Computed values

| Compound | System | Method | Remark | Result |
|---|---|---|---|---|
| a-HfO2 (6.7 OH/nm²) | reaction O-H* + LaCp3 → O-La(C5H5)2* + CpH (LaCp3 = tris(cyclopentadienyl)lanthanum), 1.19 nm² periodic slab, gas held at 10 Pa | transition-state theory on rev-vdW-DF2//r2SCAN+rVV10 | this method missed its lab check on sticking probabilities; one patch of a glass that a learned potential made | base-10 logarithm of the per-site net rate in s⁻¹ at 150 °C, assuming no competing reactions 4.1; base-10 logarithm of the per-site net rate in s⁻¹ at 250 °C, assuming no competing reactions 4.1; base-10 logarithm of the per-site net rate in s⁻¹ at 350 °C, assuming no competing reactions 4.0; base-10 logarithm of the per-site net rate in s⁻¹ at 450 °C, assuming no competing reactions 3.8 |
| clean (100)-oriented TiN surface | reaction [C4H9S]* + Ru(cymene)(chd) → [C4H9S]Ru(cymene)* + chd (Ru(cymene)(chd) = (1,3-cyclohexadiene)(p-cymene)ruthenium) at a full inhibitor layer of butanethiol (bound by BuSH → C4H9S* + ½ H2; 5.6 per nm²), less one molecule per cell,, 1.78 nm² periodic slab, gas held at 10 Pa | transition-state theory on r2SCAN+rVV10 | not checked against measurements; from a constrained structure, not a true saddle; its electronic state is in doubt; the final products' energy is unknown; the reference layer relaxed to a lower form; with estimated vibrations | base-10 logarithm of the per-site net rate in s⁻¹ at 150 °C, assuming no competing reactions -44.8; base-10 logarithm of the per-site net rate in s⁻¹ at 250 °C, assuming no competing reactions -36.7; base-10 logarithm of the per-site net rate in s⁻¹ at 350 °C, assuming no competing reactions -31.2 |